Computed values

compound; symmetry; case; measured; theory; remark; result
HfSn3S7Se; R3m; -0.8% isotropic strain within the (0001) plane; -; HSE06 hybrid DFT; -; volume 24 Å³ per atom
Ru2NiCuAl2; P4mm; under 5 GPa pressure; -; GGA-PBEsol; -; volume 12 Å³ per atom
Ga3Al5PAs7; R3m; under 4.5 GPa pressure; -; HSE06 hybrid DFT; -; relative volume change -5.160 %
Zn4Cu3; I4/mmm; -; -; HSE12s; doubtful: it relaxed to a cell whose proportions differ from the given one's by over 8%; volume 14 Å³ per atom
AuAlS2; R3m; -; -; LAK; -; CBM effective mass 0.21 mₑ
MgCd2Y3Au2Ag; Ama2; -; -; GGA-PBEsol; -; ΔHf -0.6 eV/atom
C12H8AgN5O3; C2; at 1.5 GPa; -; HSE06+D3; -; computed Eg 3.2 eV
Nb5Se4; I4/m; -; -; MACE-MPA-0 (machine-learned potential); -; ΔHf -0.7 eV/atom
NbSi3C2Ge2; P-4m2; -; -; OFR2; -; ΔHf 0.1 eV/atom
Mg3InTe4; Cmmm; -; -; PET-OMat-S (machine-learned potential); without LO-TO splitting; highest optical phonon frequency at Γ 240 cm-1
Ca4As2ClI; R-3m; -; -; r2SCAN meta-GGA; -; CBM effective mass 0.46 mₑ
HgInPSe; R3m; -; -; r2SCAN meta-GGA; -; B0 59 GPa
Y3ZnGa2; I4/mmm; I4/mmm ordering, 56% unlike pairs; -; PET-MAD-S 1.6 (machine-learned potential); -; volume 23 Å³ per atom
Zr10Cu4InGa; Cmmm; under 15 GPa pressure; -; r2SCAN meta-GGA; -; "a-axis length 5.900 angstrom; unit-cell parameter b 15.86 angstrom; lattice constant c 5.900 angstrom; crystal density 8.129 g cm⁻³; average nearest-neighbor distance 2.794 angstrom; shortest center-to-vertex distance in the Ga coordination polyhedron 2.950 angstrom"
Au2Mn; I4/mmm; -; ordered moment = 3.04 μB (tetragonal, for Mn, 290 K); TPSS; -; "average DOS within approximately ±0.2 eV of the Fermi level 0.327 states/eV per atom; average electron speed at the Fermi level 8.070 10⁵ m/s; spin polarisation in the vicinity of the Fermi level -5.33 %; max. atomic spin moment ms 3.871 Bohr magnetons"
manganese(III) fluoride; C2/c; ↑↑↓↓ spin order; MnF3 (monoclinic, C2/c): ordered moment = 4 μB (for Mn, 4.2 K); vdW-DF-cx+U; doubtful: it relaxed to a cell whose proportions differ from the given one's by over 8%; "max. atomic spin moment ms 3.867 Bohr magnetons; energy relative to the solution from a ferromagnetic initial guess 23.77 meV per Mn atom"